Calculated properties

Compound; Space group; System; Theory; Remark; Result
ScHf₄Fe₅; No. 123; in the unit cell of ScTa₄Fe₅; WC; -; DOS near EF (about ±0.2 eV) 0.330 states/eV per atom
Ir₂Cu₅; No. 166; in the unit cell of Co₂Cu₅; LDA; -; DOS near EF (about ±0.2 eV) 0.465 states/eV per atom
Ta2MoOs; Fm-3m; on the lattice of Ta2MoFe; rSCAN; -; "DOS near EF (about ±0.2 eV) 0.251 states/eV per atom; average Fermi velocity 5.269 10⁵ m/s"
CaCu₅As₄; No. 164; -; PBEsol; -; DOS near EF (about ±0.2 eV) 0.404 states/eV per atom
D019 Ni₃Sn; -; +1% uniaxial strain parallel to [11-20]; r2SCAN; -; "DOS near EF (about ±0.2 eV) 0.578 states/eV per atom; strain energy 0.778 meV atom⁻¹; uniaxial stress (tension positive) 2.089 GPa"
SnAsTe3; P21/m; -; HSE06; -; DOS near EF (about ±0.2 eV) 0.354 states/eV per atom
CoPd₅; No. 187; (0001) plane strained biaxially by +0.8%; vdW-DF; -; "DOS near EF (about ±0.2 eV) 1.449 states/eV per atom; spin polarisation near the Fermi level -35.90 %; largest atomic spin magnetic moment 1.990 Bohr magnetons"
Ti4W5; I4/mmm; +2.4% uniaxial strain along [100]; r2SCAN; -; "DOS near EF (about ±0.2 eV) 1.155 states/eV per atom; strain energy 5.093 meV atom⁻¹; uniaxial stress (tension positive) 4.399 GPa"
Cd2CoPtN; P4/mmm; -; r2SCAN; -; "DOS near EF (about ±0.2 eV) 0.399 states/eV per atom; c11 168.9 GPa; c12 76.84 GPa; c13 97.94 GPa; c33 428.9 GPa; c44 36.15 GPa"
NiTlTe; No. 12; in the unit cell of NiTlSe; PBEsol; -; DOS near EF (about ±0.2 eV) 0.389 states/eV per atom
Ba₂Pt₄GeSb₃; No. 115; (110) plane strained biaxially by +1.6%; OFR2; doubtful; DOS near EF (about ±0.2 eV) 0.580 states/eV per atom
oxygen difluoride; No. 225; -; vdW-DF-cx; -; "DOS near EF (about ±0.2 eV) 2.038 states/eV per atom; average Fermi velocity 1.231 10⁵ m/s; energy per atom referenced to the Pnma structure 1181 meV atom⁻¹"
L12 TaCo₃; -; +1.5% uniaxial strain parallel to [111]; rMS-RPBEl; -; "DOS near EF (about ±0.2 eV) 0.665 states/eV per atom; average Fermi velocity 2.994 10⁵ m/s; strain energy 3.631 meV atom⁻¹; uniaxial stress (tension positive) 6.749 GPa"
CrPt₂; No. 71; in the unit cell of NbPt₂; AM05; -; "DOS near EF (about ±0.2 eV) 1.473 states/eV per atom; average Fermi velocity 3.002 10⁵ m/s; spin polarisation near the Fermi level 58.86 %; largest atomic spin magnetic moment 2.472 Bohr magnetons"
tantalum monoarsenide; No. 189; -; PBEsol; -; DOS near EF (about ±0.2 eV) 0.442 states/eV per atom
Rb2IrBr5; P4/mmm; on the lattice of Cs2IrBr5; r2SCAN; doubtful: the cells may be in different spin or electronic states, so their differences needn't come from the stated change; DOS near EF (about ±0.2 eV) 0.854 states/eV per atom
MoMnFeAl; F-43m; -; PBEsol; -; "DOS near EF (about ±0.2 eV) 0.411 states/eV per atom; average Fermi velocity 2.054 10⁵ m/s; GH 127.1 GPa; aggregate Young's modulus Y (VRH) 326.1 GPa; c11 422.2 GPa; c12 164.3 GPa"
CdCu8; I4/mmm; -; LDA; -; DOS near EF (about ±0.2 eV) 0.301 states/eV per atom
Y₂PdCu₃Ga₄; No. 115; -; r2SCAN+rVV10; -; DOS near EF (about ±0.2 eV) 0.461 states/eV per atom
Ni₂SnSb; No. 187; -; r2SCAN; -; "DOS near EF (about ±0.2 eV) 0.477 states/eV per atom; average Fermi velocity 6.776 10⁵ m/s"
Sr₄IrAg₃; No. 166; -; HISS; -; DOS near EF (about ±0.2 eV) 0.433 states/eV per atom
MgCd3Se4; C2/m; +1% uniaxial strain along [100]; PBEsol; -; "DOS near EF (about ±0.2 eV) 0.144 states/eV per atom; strain energy 0.491 meV atom⁻¹; uniaxial stress (tension positive) 0.812 GPa"
CrB-type NbB; Cmcm; +2% uniaxial strain along [100]; r2SCAN; -; "DOS near EF (about ±0.2 eV) 0.230 states/eV per atom; average Fermi velocity 5.980 10⁵ m/s; strain energy 5.769 meV atom⁻¹; uniaxial stress (tension positive) 8.099 GPa"
PbAs; No. 164; -; HSE06; -; "DOS near EF (about ±0.2 eV) 0.214 states/eV per atom; average Fermi velocity 7.556 10⁵ m/s"
USn; No. 166; +1.6% uniaxial strain parallel to [0001]; HSE06; doubtful: it relaxed to a cell whose proportions differ from the given one's by over 8%; "DOS near EF (about ±0.2 eV) 0.578 states/eV per atom; spin polarisation near the Fermi level 4.01 %; largest atomic spin magnetic moment 2.043 Bohr magnetons; strain energy 3.118 meV atom⁻¹; uniaxial stress (tension positive) 2.354 GPa"
niobium metal; No. 227; -; LDA (VWN); -; DOS near EF (about ±0.2 eV) 1.046 states/eV per atom
Au₄Cu₃In; No. 139; -; HSE06; -; DOS near EF (about ±0.2 eV) 0.240 states/eV per atom
ZrNb₃FeN₅; No. 44; -; PBEsol; -; "DOS near EF (about ±0.2 eV) 0.380 states/eV per atom; spin polarisation near the Fermi level -17.53 %; largest atomic spin magnetic moment 2.543 Bohr magnetons"
In4Sb3Se; Pmm2; on the lattice of Sc4Sb3Se; PBEsol; -; DOS near EF (about ±0.2 eV) 0.377 states/eV per atom
Mn₅Ir; No. 38; in the unit cell of Mn₅Ni; PBEsol; -; DOS near EF (about ±0.2 eV) 1.042 states/eV per atom
TiMo4Co; C2/m; on the lattice of TiMo4Al; PBEsol; -; "DOS near EF (about ±0.2 eV) 0.960 states/eV per atom; spin polarisation near the Fermi level 8.94 %; largest atomic spin magnetic moment 1.360 Bohr magnetons"
WIrCoCu; F-43m; at 4 GPa; r2SCAN-L; -; "DOS near EF (about ±0.2 eV) 0.497 states/eV per atom; average Fermi velocity 3.078 10⁵ m/s; spin polarisation near the Fermi level 76.33 %; largest atomic spin magnetic moment 1.099 Bohr magnetons"